{"compound": "SnInAg10", "space_group": "C2/m", "method": "HISS", "volume [Å³ per atom]": 18}
{"compound": "K2SrSnTe4", "space_group": "I-42m", "system": "+0.75% uniaxial strain along [100]", "method": "SevenNet-0+D3(BJ) (machine-learned potential)", "energy relative to the unstrained cell [meV/atom]": 0.149, "uniaxial stress, positive in tension [GPa]": 0.189}